Calculated properties

## GaVO4 in C2/m
DFT-PBEsol results
softest optical mode frequency at q = 0 (negative if unstable): 86.46 cm^-1

## HfY2N3 in P-3m1
SevenNet-l3i5 (machine-learned potential) results
softest optical mode frequency at q = 0 (negative if unstable): 92.89 cm^-1

## MoV6 in C2/m
PET-MAD-S 1.6 (machine-learned potential) results
softest optical mode frequency at q = 0 (negative if unstable): 163.3 cm^-1

## AlPd5Mg2 in Pbam
DFT-PBEsol results
softest optical mode frequency at q = 0 (negative if unstable): 56.72 cm^-1

## TiAg2MgSe4 in I-4
DFT-r2SCAN results
softest optical mode frequency at q = 0 (negative if unstable): 27.01 cm^-1

## Pd5Te2 in C2/m
DFT-PBEsol results
softest optical mode frequency at q = 0 (negative if unstable): 15.28 cm^-1

## BaCuBi in I41md
MACE-MPA-0 (machine-learned potential) results
softest optical mode frequency at q = 0 (negative if unstable): 44.23 cm^-1

## V3Cu in Cmmm
DFT-PBEsol results
softest optical mode frequency at q = 0 (negative if unstable): 94.47 cm^-1

## Nb2Ti4CN5 in C2/m
DFT-PBEsol results
softest optical mode frequency at q = 0 (negative if unstable): 149.5 cm^-1

## Ni2PtZr2 in P4/mbm
DFT-PBEsol results
softest optical mode frequency at q = 0 (negative if unstable): 78.33 cm^-1

## CuY2Se in Cmcm
DFT-PBEsol results
softest optical mode frequency at q = 0 (negative if unstable): 49.36 cm^-1

## YRh2Sn in P63/mmc
DFT-PBEsol results
softest optical mode frequency at q = 0 (negative if unstable): 61.04 cm^-1

## Ir8In in I4/mmm
MACE-MPA-0 (machine-learned potential) results
softest optical mode frequency at q = 0 (negative if unstable): 93.43 cm^-1

## AlFe3Ge in R-3m
DFT-PBEsol results
softest optical mode frequency at q = 0 (negative if unstable): 135.7 cm^-1

## NbS2H in R3m
DFT (LDA) results
softest optical mode frequency at q = 0 (negative if unstable): 259.8 cm^-1

## Al4PtCo2Ru in R-3m
DFT-PBEsol results
softest optical mode frequency at q = 0 (negative if unstable): 114.7 cm^-1

## Al4GaFe7 in P-3m1
PET-OMat-S (machine-learned potential) results
softest optical mode frequency at q = 0 (negative if unstable): 89.51 cm^-1

## V3SiC in Cmcm
DFT-PBEsol results
softest optical mode frequency at q = 0 (negative if unstable): 158.2 cm^-1

## InLa2Ge in Amm2
DFT-PBEsol results
softest optical mode frequency at q = 0 (negative if unstable): 76.47 cm^-1

## Zr2Ti2N3 in C2/m
MACE-MPA-0 (machine-learned potential) results
softest optical mode frequency at q = 0 (negative if unstable): 132.4 cm^-1

## InAg2BaSe4 in I-42m
DFT-PBEsol results
softest optical mode frequency at q = 0 (negative if unstable): 20.86 cm^-1

## ZrAl2Si in I4/mmm
DFT-PBEsol results
softest optical mode frequency at q = 0 (negative if unstable): 118.4 cm^-1

## Ga5PtRh4 in P4/mmm
DFT-PBEsol results
softest optical mode frequency at q = 0 (negative if unstable): 33.68 cm^-1

## Sc5Co2 in C2/c
PET-OMat-S (machine-learned potential) results
softest optical mode frequency at q = 0 (negative if unstable): 57.34 cm^-1